Computed values

Formula  Symmetry  System  Theory  Remark  Result
PbGe4C  P3m1  on the lattice of SnGe4C  DFT-LDA  -  lowest zone-center optical phonon frequency (negative if imaginary) 35.04 cm⁻¹
Nb4Mo3Pt  Pmmm  -  MACE-MPA-0 (machine-learned potential)  -  lowest zone-center optical phonon frequency (negative if imaginary) 80.79 cm⁻¹
tetragonal MnGaGe  No. 129  -2.4% uniaxial strain along [100], other dimensions held  DFT (PBEsol)  -  lowest zone-center optical phonon frequency (negative if imaginary) 97.50 cm⁻¹
orthorhombic Ba$_{2}$CuO$_{3}$  No. 71  -0.75% biaxial strain in the (001) plane  DFT (PBEsol)  -  lowest zone-center optical phonon frequency (negative if imaginary) 89.64 cm⁻¹
SbSBr  C2/m  at 4 GPa  rVV10  -  lowest zone-center optical phonon frequency (negative if imaginary) 53.62 cm⁻¹
rutile GeO$_{2}$  No. 136  +5.4% shear strain between [001] and [100]  AM05  -  lowest zone-center optical phonon frequency (negative if imaginary) 99.38 cm⁻¹
B2 CoSi  -  +1% uniaxial strain along [001]  PET-OMat-S (machine-learned potential)  -  lowest zone-center optical phonon frequency (negative if imaginary) 264.0 cm⁻¹
tetragonal YNiP$_{2}$  No. 119  -  optB88-vdW  -  lowest zone-center optical phonon frequency (negative if imaginary) 167.3 cm⁻¹
orthorhombic Mg$_{2}$Hg$_{2}$STe$_{3}$  No. 25  -  PBEsol0+SOC  -  lowest zone-center optical phonon frequency (negative if imaginary) 23.23 cm⁻¹
rhombohedral LaGaF$_{6}$  No. 148  on the lattice of LaRhF6  r2SCAN meta-GGA  doubtful: it relaxed to a cell whose proportions differ from the given one's by over 8%  lowest zone-center optical phonon frequency (negative if imaginary) 110.1 cm⁻¹; mean electronic dielectric constant ε$_{∞}$ 2.194; isotropically averaged refractive index n(λ → ∞) 1.481; birefringence n$_{∥}$ − n$_{⊥}$ relative to the optic axis 0.025
rhombohedral CrSiTe$_{3}$  No. 148  +1.6% uniaxial strain along [1-100]  PET-OMat-S+D3(BJ) (machine-learned potential)  -  lowest zone-center optical phonon frequency (negative if imaginary) 80.97 cm⁻¹
La2Rh  R-3m  -  r2SCAN meta-GGA  doubtful: it relaxed to a cell whose proportions differ from the given one's by over 8%  lowest zone-center optical phonon frequency (negative if imaginary) 63.11 cm⁻¹